{"compound": "IrGa3", "space_group": "P42/mnm", "method": "r²SCAN", "electron DOS mass mde [m0]": 0.73, "effective density of states at the conduction band edge at 300 K [cm^-3]": 1.6e+19, "gap to the next-higher conduction band [eV]": 0.00, "effective hole mass [m0]": 0.79, "valence band DOS mass [m0]": 3.1, "effective DOS Nv (T = 300 K) [cm^-3]": 1.4e+20}